[r2SCAN meta-GGA] fcc Ir(111)/B/fcc Ir(111) junction with 12.1 B atoms per nm², listed from the bottom up, close-packed rows parallel, the two leads twinned (remark: this method missed its lab check; an idealized interface): work of separation W_sep at the weakest plane = 4.54 J m⁻²
[RPBE] the (10-19)[1-210] symmetric tilt grain boundary in hcp Ru (remark: not checked against measurements; the cut leaves faces that lie above the crystal's plain ones): work of separation into two free surfaces = 3.95 J m⁻²
[RPBE] (112̄5) twin boundary of WC-structured TaN (remark: not checked against measurements): work of separation into two free surfaces = 3.10 J m⁻²
[r2SCAN meta-GGA] Σ73 (1 1 12)[1-10] symmetric tilt grain boundary in bcc W (remark: not checked against measurements; may depend on the cell's size): work of separation into two free surfaces = 6.35 J m⁻²
[r2SCAN meta-GGA] Σ3 (11 11 7̄)/(1̄ 1̄ 17)[11̄0] ATGB in fcc Cu (remark: not checked against measurements): work of separation into two free surfaces = 2.92 J m⁻²
[RPBE] (120) twin boundary of MnP-structured NiSi (remark: not checked against measurements): work of separation into two free surfaces = 2.37 J m⁻²
[r2SCAN meta-GGA] the Σ7 (321)[-111] symmetric tilt grain boundary in bcc Mo (remark: not checked against measurements): work of separation into two free surfaces = 4.53 J m⁻²
[DFT (PBEsol)] Σ35 (513)[11-2] symmetric tilt grain boundary in diamond-cubic Ge (remark: not checked against measurements): work of separation into two free surfaces = 1.99 J m⁻²
[RPBE] Σ3 (445̄)/(2̄2̄7)[11̄0] ATGB in fcc Al (remark: not checked against measurements): work of separation into two free surfaces = 1.32 J m⁻²
[r2SCAN meta-GGA] Σ3 (221̄)/(001)[11̄0] ATGB in CsCl-type RuAl (remark: not checked against measurements): work of separation into two free surfaces = 3.54 J m⁻²
[DFT (PBEsol)] (1 0 11)[010] symmetric tilt GB in C11b-structured MoSi₂ (remark: not checked against measurements): work of separation into two free surfaces = 3.51 J m⁻²
[r2SCAN meta-GGA] Σ5 (210)[001] symmetric tilt grain boundary in rutile SnO2 (remark: not checked against measurements; may depend on the cell's size): work of separation into two free surfaces = 1.68 J m⁻²
[r2SCAN meta-GGA] Σ3 (111̄)/(1̄1̄5)[11̄0] ATGB in fcc Rh (remark: not checked against measurements): work of separation into two free surfaces = 3.72 J m⁻²
[r2SCAN meta-GGA] the C54 TiSi2(001) / 6.8 H atoms per nm² / C54 TiSi2(001) junction, listed from the bottom up, close-packed rows parallel, with a the shortest axis and c the longest (remark: this method missed its lab check; an idealized interface): work of separation W_sep at the weakest plane = 3.30 J m⁻²
[r2SCAN meta-GGA] the (11-24)[1-100] symmetric tilt grain boundary in AlB2-type TiB2 (remark: not checked against measurements; a lower structure may exist; the cut leaves faces that lie above the crystal's plain ones): work of separation into two free surfaces = 4.98 J m⁻²
[DFT (PBEsol)] Σ51 (1 1 10)[1-10] symmetric tilt grain boundary in bcc Nb (remark: not checked against measurements): work of separation into two free surfaces = 4.48 J m⁻²